ωB97X-D3(BJ) gives the gas-phase protolysis WH2Cp2 + PH3 → WH(PH2)Cp2 + H2 a reacting W-H bond length in reactant 1 of 1.70 Å, a MBO of the reacting W–H bond in reactant 1 of 0.90, a Hirshfeld partial charge on the W atom of the first reactant of 0.17 e, a bond distance d(H–P) (reactant 2, reacting bond) of 1.42 Å and a H–P Mayer bond order in the second reactant (reacting bond) of 0.98.